formula	space group	theory	net magnetic moment [μB per atom]
tetragonal Ba3Bi4I2	I4/mmm, No. 139	r2SCAN+rVV10	0.00